Calculated properties

bare Mo(110) versus 4H-SiC(0001), with one OH on each top Si atom, initial uptake of MoCl5 after the inhibitor aniline (100 Pa; a full layer wherever it stays), precursor pressure of 10 Pa | transition-state theory on r2SCAN+rVV10 (no better than guessing on published processes) (remark: this method missed its lab check on sticking probabilities; first steps on ideal surfaces, not a film's selectivity; this approach missed its lab check on selectivity; uptake on hydroxylated SiC may be too high) | base-10 logarithm of the Mo(110)-to-hydroxylated-SiC uptake rate ratio at 250 °C 8.4